r²SCAN+D3(BJ)-ATM+SOC predicts that the (311) surface of L12 Pt3Sn (Pm-3m) (3.6 Å film) (remark: doubtful: it includes the strain energy of another functional's geometry) has an E_surf of 1.78 J m⁻².

hybrid DFT (HSE06) gives a cubic Sc2IrCo(1 1 0) slab (Fm-3m, No. 225) (thickness t = 11.1 Å) (remark: doubtful: it includes the strain energy of another functional's geometry) an E_surf of 1.90 J m⁻².

r²SCAN+SOC predicts that an orthorhombic LaRhIn2(0 0 1) slab (Cmcm, No. 63) (thickness t = 7.9 Å) (remark: doubtful: it includes the strain energy of another functional's geometry) has an E_surf of 1.17 J m⁻².

r²SCAN+D3(BJ) gives a monoclinic Sr5CaO6(0 1 0) slab (C2/m, No. 12) (thickness t = 16.1 Å) an E_surf of 1.46 J m⁻².

HSEsol predicts that a heazlewoodite-type trinickel diselenide(10-10) slab (thickness t = 8.6 Å) (remark: doubtful: it includes the strain energy of another functional's geometry) has an E_surf of 1.02 J m⁻².

PET-MAD-S 1.6 (machine-learned potential) gives the (010) surface of Ba2IrO3 (Immm) (8.0 Å film) an E_surf of 1.04 J m⁻².

DFT (PBEsol) predicts that the (100) surface of NbFeNi2 (I4/mmm) (9.0 Å film) has an E_surf of 2.74 J m⁻².

SevenNet-0 (machine-learned potential) gives a trigonal AgAuPdSn(11-20) slab (P3m1, No. 156) (thickness t = 6.2 Å) an E_surf of 0.59 J m⁻².

mBEEF predicts that a tetragonal Ca2MgCu4(1 0 1) slab (I4/mcm, No. 140) (thickness t = 15.0 Å) (remark: doubtful: it includes the strain energy of another functional's geometry) has an E_surf of 0.81 J m⁻².

DFT (r2SCAN) predicts that an orthorhombic Lu3Ru2Ge3(1 1 0) slab (Cmcm, No. 63) (thickness t = 7.8 Å) has an E_surf of 1.85 J m⁻².

DFT (LDA) predicts that the (100) surface of Rb4IrO4 (I4/m) (4.1 Å film) (remark: not the ground state; doubtful: it includes the strain energy of another functional's geometry) has an E_surf of 0.62 J m⁻².

DFT (LDA) gives a tetragonal Fe2Ir3Zn(1 1 0) slab (P4/mmm, No. 123) (thickness t = 5.7 Å) (remark: doubtful: it includes the strain energy of another functional's geometry) an E_surf of 3.53 J m⁻².